A Cd_In center in In2OSc6 in No. 225 (1 of 8 replaced) was studied in hybrid DFT (HSE06), where its mean density of states in a window of roughly ±0.4 eV centred on EF equals 0.822 states/eV per atom.
Within hybrid DFT (HSE06), a neutral Sr vacancy (site 1 of 3) in Sr9CaSi6 in C2/m (32-atom cell) is found to have a mean density of states in a window of roughly ±0.4 eV centred on EF of 0.487 states/eV per atom.
Within N12, Ag4Ga3 in No. 42 is found to have a mean density of states in a window of roughly ±0.4 eV centred on EF of 0.338 states/eV per atom.
Within DFT-PBEsol, a neutral Ta vacancy (site 4 of 5) in Ta7Mo in Pmmm (32-atom cell) is found to have a mean density of states in a window of roughly ±0.4 eV centred on EF of 1.161 states/eV per atom.
CoPt4 in I4/mmm was studied in hybrid DFT (HSE06), where its mean density of states in a window of roughly ±0.4 eV centred on EF equals 0.619 states/eV per atom, its spin polarization near the Fermi level equals -17.57 % and its largest local magnetic moment (spin contribution) equals 2.392 μ_B.
A W_Cr center in CrMn3V4 in No. 123 (1 of 4 replaced) was studied in DFT-PBEsol (remark: doubtful: the average over energy may be far from the value at the Fermi level itself, and can even change the other way), where its mean density of states in a window of roughly ±0.4 eV centred on EF equals 0.586 states/eV per atom.
Co3Cr in No. 221 was studied in vdW-DF2, where its mean density of states in a window of roughly ±0.4 eV centred on EF equals 1.795 states/eV per atom and its largest local magnetic moment (spin contribution) equals 0.000 μ_B.
An Al_Zn center in BaSnZn in No. 194 (1 of 8 replaced) was studied in DFT (r2SCAN), where its mean density of states in a window of roughly ±0.4 eV centred on EF equals 0.353 states/eV per atom.
Within r2SCAN+rVV10, Ta6FeIr in Pm-3 is found to have a mean density of states in a window of roughly ±0.4 eV centred on EF of 0.552 states/eV per atom.
Within DFT (LDA), Ga substituting for Pt in PtSSe in P-3m1 (1 in 8) is found to have a mean density of states in a window of roughly ±0.4 eV centred on EF of 0.213 states/eV per atom.
Within hybrid DFT (HSE06), a Cu_Fe center in AlFeGe in No. 131 (1 of 8 replaced) is found to have a mean density of states in a window of roughly ±0.4 eV centred on EF of 0.334 states/eV per atom.
Within vdW-DF3-opt1, N3Ta2W in No. 143 is found to have a mean density of states in a window of roughly ±0.4 eV centred on EF of 0.392 states/eV per atom.
A Mo_Ti center in Ge3Nb3Ti2 in No. 193 (1 of 8 replaced) was studied in rMS-RPBEl (remark: doubtful: the cells may differ in a second way, such as a distortion that only some of them made, so their differences needn't come from the stated change), where its mean density of states in a window of roughly ±0.4 eV centred on EF equals 0.815 states/eV per atom.
Within hybrid DFT (HSE06), CrB-type SiZr is found to have a mean density of states in a window of roughly ±0.4 eV centred on EF of 0.261 states/eV per atom.
Within DFT (LDA), Ni3Pt5 in No. 123 is found to have a mean density of states in a window of roughly ±0.4 eV centred on EF of 1.628 states/eV per atom, a spin polarization near the Fermi level of -19.81 % and a largest local magnetic moment (spin contribution) of 0.541 μ_B.
Within r2SCAN+SOC, As3Bi2La8PTe2 in No. 12 is found to have a mean density of states in a window of roughly ±0.4 eV centred on EF of 0.339 states/eV per atom.